Computed values

Within r²SCAN+rVV10, Tl4BiF7 [C2/m, #12] is found to have a volume of 20 Å³ per atom.
Na3YNp2Se6 [C2/m] was studied in r²SCAN+rVV10, where its volume equals 26 Å³ per atom.
Within r²SCAN+rVV10, FrCdCmTe3 [Cmcm, #63] is found to have a volume of 39 Å³ per atom.
Within r²SCAN, Mg2PdAl6 [P-3m1] is found to have a volume of 18 Å³ per atom.